Computed values

Compound; Case; Method; Remark; Result
Cu_Ni at the coincidence interface of Pnma NiSi(010) and WC-type TaN(0001) terminated by Ta; area per solute 1.42 nm², supercell with 5:19 surface cells, rotation angle 7.4°, in-plane strains in TaN of 3.5% and -3%; r2SCAN; "not checked against measurements; an idealized interface, with no sites tried inside the TaN"; segregation energy from a substitutional site in bulk NiSi (negative if bound) (most stable site) -0.70 eV
MnP-type NiSi with Cu substituted on Si sites at the (111) twin boundary; substitutional at the most compressed Si site, one solute per 1.14 nm²; r2SCAN; not checked against measurements; segregation energy from a substitutional site in bulk NiSi (negative if bound) 0.26 eV